## Bi2AgRbSe4 (R-3m)
r²SCAN+rVV10 results
Debye velocity v_D: 1.73 km/s
maximum sound velocity over all directions: 3.33 km/s
lowest elastic wave velocity along any direction: 1.38 km/s
acoustic impedance Z (polycrystal): 22.1 MRayl
Cahill–Watson–Pohl κ_L,min at T = 300 K: 0.37 W/m·K

## IrO3 (iridium trioxide) (R-3c)
r²SCAN+rVV10 results
net spin moment: 0.00 μB per atom

## Mn2Cu3O6 (C2/m)
DFT (r2SCAN) results
atomic volume: 12.3 A^3/atom

## SnCaTeO6 (P312)
DFT (r2SCAN) results
density: 5.25 g/cm³
formation energy ΔE_cp relative to the most competing phases: -16 meV atom⁻¹
cohesive energy E_c: 4.69 eV atom⁻¹

## Ba3Hf2O7 (I4/mmm)
HSE06 with spin-orbit coupling results
calculated band-gap energy: 5.17 eV

## TiGa3 (P63/mmc)
DFT (r2SCAN) results
calculated band-gap energy: 0.00 eV
experiment: TiGa3 (tetragonal, I4/mmm): band gap = 0 eV (a metal, no gap)

## CaCuN (P42/mmc)
DFT (r2SCAN) results
atomic volume: 15.1 A^3/atom

## MoCu3La4O12 (R3m)
DFT (r2SCAN) results
heat of formation: -2.51 eV atom⁻¹